compound  symmetry  system  functional  remark  result
Sc₂O₃  R-3c, #167  interstitial potassium atom  DFT (r2SCAN)  with one Sc atom pushed out of its site, with the framework broken  binding energy of one added K atom -5.17 eV
Lu₂Mo₃O₁₂  Pbcn, #60  interstitial potassium atom  DFT (r2SCAN)  may include the filling of a band  binding energy of one added K atom 1.06 eV; voltage for one added K atom 1.06 V